{"compound": "a-Si₃N₄ surface bearing 4.3 NH₂ groups and 4.3 NH groups per nm²", "system": "tricarbonyl(trimethylenemethane)ruthenium adsorbed on a full inhibitor layer of benzoic acid (bound by PhCOOH + NH2* → C7H5O2* + NH3; 4.3 per nm²), surface cell area 1.16 nm²", "method": "transition-state theory on HSE06-D3(BJ)//r²SCAN+rVV10", "remark": "not checked against measurements; one patch of a glass that a learned potential made; the slab has a lower form; with estimated vibrations", "log10 of the rate constant for non-dissociative desorption in s⁻¹ at 150 °C": 12.5}
{"compound": "a-SiO₂ with a surface OH coverage of 4.1 per nm²", "system": "MoO2Br2 adsorbed on a full inhibitor layer of (dimethylamino)trimethylsilane (bound by SiMe3(NMe2) + H* → SiC3H9* + C2H7N; 2.8 per nm²), surface cell area 1.45 nm²", "method": "transition-state theory on optB88-vdW//r²SCAN+rVV10", "remark": "not checked against measurements; one patch of a glass that a learned potential made; the slab has a lower form; with estimated vibrations", "log10 of the rate constant for non-dissociative desorption in s⁻¹ at 250 °C": 12.7}
{"compound": "Ru(0001) (clean surface)", "system": "pentakis(dimethylamido)tantalum adsorbed on a full inhibitor layer of butanethiol (bound by BuSH → C4H9S* + ½ H2; 5.7 per nm²), less one molecule per cell,, surface cell area 1.57 nm²", "method": "transition-state theory on optB88-vdW//r²SCAN+rVV10", "remark": "not checked against measurements; with estimated vibrations", "log10 of the rate constant for non-dissociative desorption in s⁻¹ at 150 °C": 9.4, "log10 of the rate constant for non-dissociative desorption in s⁻¹ at 250 °C": 11.4, "log10 of the rate constant for non-dissociative desorption in s⁻¹ at 350 °C": 12.7}
{"compound": "Cu(111) (clean surface)", "system": "tricarbonyl(trimethylenemethane)ruthenium adsorbed on a full inhibitor layer of trichloro(propyl)silane (bound by Si(nPr)Cl3 → SiC3H7Cl2* + Cl*; 2.0 per nm²), surface cell area 1.48 nm²", "method": "transition-state theory on r²SCAN+rVV10", "remark": "not checked against measurements; with estimated vibrations", "log10 of the rate constant for non-dissociative desorption in s⁻¹ at 150 °C": 12.2}